Simulation summary

compound  symmetry  system  method  remark  result
CdPb4STe4  R-3m  (0001) plane strained biaxially by -0.8%  PET-OMAD-S (machine-learned potential)  -  E_strained − E_unstrained 0.713 meV/atom; mean in-plane stress σ_∥ (positive = tensile) -0.497 GPa
Sn2InAg  P4/mmm  applied [100]–[001] shear of +4.5%  r2SCAN+SOC  doubtful  E_strained − E_unstrained 0.194 meV/atom
InAgTe2O8  C2/m  (001) plane strained biaxially by +1.5%  PET-MAD-S 1.6 (machine-learned potential)  doubtful: it relaxed to a cell whose proportions differ from the given one's by over 8%  E_strained − E_unstrained 1.804 meV/atom; mean in-plane stress σ_∥ (positive = tensile) 1.240 GPa
AgCuSb  F-43m  -4.5% biaxial strain in the (001) plane  BEEF-vdW  doubtful  E_strained − E_unstrained 19.06 meV/atom